Computed values

With HISS, we obtain for near-interface oxygen vacancy in a-ZrO2/a-Al2O3 (distance from interface 1 into the amorphous Al2O3: 0.1 Å) (remark: one site in one model; shallow levels aren't counted; the defect moves or rebonds away from this site; a lower structure may be missing) an equilibrium charge state for E_F = E_VBM of a-ZrO2 of 2 e and an equilibrium charge state at E_F = E_C in a-ZrO2 of -2 e.